Simulation summary

alpha-quartz silicon dioxide in P3₂21 was studied in r²SCAN, where its density ρ equals 2.63 g/cm3, its energy above the convex hull of competing phases equals -390 meV per atom and its cohesive energy (E_coh) equals 6.47 eV atom⁻¹. Experimentally, it has a density of 2.65 g/cm³ (β-quartz (low-temperature, trigonal), 298 K) and a cohesive energy of 1859 kJ/mol (α-quartz, 298 K, enthalpy of atomisation from thermochemical data).
NaCuS in P213 was studied in PBEsol, where its E_form equals -0.63 eV atom⁻¹.
tetragonal Mn₃FeOs₄ in P4/mmm was studied in r²SCAN, where its largest atomic magnetic moment equals 3.19 Bohr magnetons, its μ0M equals 0.03 T and its magnitude of the spin polarization at the Fermi level equals 3 %.
Within r²SCAN, CaBe8N6 in C2/m is found to have a magnetization M of 0.00 μ_B/atom.
tetragonal Ca₂Y₂HfCO₂N₂ in P4/nmm was studied in r²SCAN, where its γ (most stable face and termination) equals 0.79 J m-2 and its Φ (lowest-energy face, lowest-energy termination) equals 1.40 eV.
tetragonal Ti₃Si₄Se in I-4m2 was studied in r²SCAN, where its bulk modulus B0 equals 120 GPa.
As2Te3 in Cm was studied in r2SCAN+rVV10, where its magnetization M equals 0.00 μ_B/atom.
low-temperature monoclinic barium bismuthate in P2₁/c was studied in r2SCAN+U, where its E_form equals -2.08 eV atom⁻¹.
Within r2SCAN+U, W2Sb4O13 in P1 is found to have a mass loss as O₂ in the first decomposition step of 1.5 %.
hexagonal La₂CuGa₃ in P6/mmm was studied in r²SCAN, where its density ρ equals 6.55 g/cm3, its energy above the convex hull of competing phases equals 25 meV per atom, its cohesive energy (E_coh) equals 4.02 eV atom⁻¹ and its DOS(EF) equals 0.62 per eV per atom.
SiB12C2 in Cm was studied in r²SCAN, where its density ρ equals 2.53 g/cm3, its energy above the convex hull of competing phases equals -8 meV per atom and its cohesive energy (E_coh) equals 6.39 eV atom⁻¹.
monoclinic Cs₂SiSe₃ in C2/m was studied in r2SCAN+rVV10, where its E_form equals -1.19 eV atom⁻¹.
α-silver metavanadate in C2/c was studied in r²SCAN, where its density ρ equals 4.76 g/cm3, its energy above the convex hull of competing phases equals 6 meV per atom and its cohesive energy (E_coh) equals 5.06 eV atom⁻¹. Experiment gives AgVO3 (orthorhombic) a density of 5200 kg/m³.
GdAg18Rh5F36 in C2/m was studied in HSE06, where its calculated energy band gap equals 2.76 eV.
Within r²SCAN, hexagonal Ta₂Co₃Ru in P6₃/mmc is found to have an atomic volume of 13.3 Å3/atom.
Within r²SCAN, the (110) facet of monoclinic CaAlSiBO₆ in C2 is found to have a surface energy of 1.15 J m-2.
SnMo2O8 in P-31c was studied in HSE06, where its calculated energy band gap equals 5.06 eV.
monoclinic AgGeH₂SI₃ in Cc was studied in HSE06, where its calculated minimum direct band gap equals 2.41 eV and its density ρ equals 3.83 g/cm3.
trigonal ThNi₇ in P-3m1 was studied in r²SCAN, where its magnetization M equals 0.32 μ_B/atom.
orthorhombic KGaTi₂O₆ in Cmcm was studied in HSE06, where its calculated minimum direct band gap equals 4.91 eV.
Within G0W0 from r2SCAN, tetragonal ThTiO₄ in I4₁/a is found to have a calculated minimum direct gap minus fundamental gap from G0W0, excluding exciton binding of 0.14 eV.
The (110) surface of CoGa3Si2O10 in P21212 (on: cation) was studied in r²SCAN, where its cation-site H₂O adsorption energy equals -1.84 eV, its cation-site NH₃ adsorption energy equals -2.34 eV and its relative energy of adsorption ΔEad(H₂O) − ΔEad(NH₃) at a surface metal or metalloid ion equals 0.50 eV.
Within r²SCAN, orthorhombic WP₂ (tungsten diphosphide) in Cmc2₁ is found to have a density ρ of 9.21 g/cm3, a cohesive energy (E_coh) of 5.32 eV atom⁻¹ and a DOS(EF) of 0.176 per eV per atom. Experimentally, it has a density of 9.17 g/cm³ (MoP2 type).
tetragonal CdGa₂SnN₄ in I-4 was studied in G0W0 from r2SCAN (with r2SCAN's spin-orbit coupling added), where its calculated minimum direct band gap (G0W0+SOC) equals 1.41 eV and its calculated direct QP gap minus fundamental QP gap (G_0W_0, SOC included) equals 0.00 eV.